Calculated properties

## aqueous cleavage of the Si-N bond of Si(NHSiH3)3-NH2 (a cluster model of silicon nitride) by NH2OH (by its O), 3 extra explicit H2O, [etchant] = 1 M, associative pathway
r2SCAN-D4/SMD//B3LYP-D4 results
remark: this method missed its lab check
Gibbs energy of the reactant complex relative to the separated reactants (25 °C): 13.1 kJ/mol
Gibbs energy of the first transition state relative to the separated reactants (Si-O forms, 25 °C): 60.6 kJ/mol
Gibbs energy of the intermediate relative to the separated reactants (adduct, 25 °C): 9.4 kJ/mol
Gibbs energy of the second transition state relative to the separated reactants (Si-N breaks, 25 °C): 16.1 kJ/mol
Gibbs energy of the product complex relative to the separated reactants (25 °C): -21.3 kJ/mol

## the aqueous oxidation of the Ge-Si bond of GeH(GeH3)2-SiH3 (a cluster model of SiGe) by H2O2, 3 further explicit waters, etchant at 1 mol/L, multistep oxidation
ωB97M-V/C-PCM//B3LYP-D4 results
remark: this method missed its lab check
Gibbs energy of the reactant complex relative to the separated reactants (25 °C): 49.5 kJ/mol
Gibbs energy of the first transition state relative to the separated reactants (Si-O forms and 2 H transfers, 25 °C): 120.1 kJ/mol
Gibbs energy of the intermediate relative to the separated reactants (with the bond whole, 25 °C): 110.9 kJ/mol
Gibbs energy of the second transition state relative to the separated reactants (Ge-O forms, Ge-Si breaks, O-O breaks and 2 H transfers, 25 °C): 141.4 kJ/mol
Gibbs energy of the product complex relative to the separated reactants (25 °C): -374.8 kJ/mol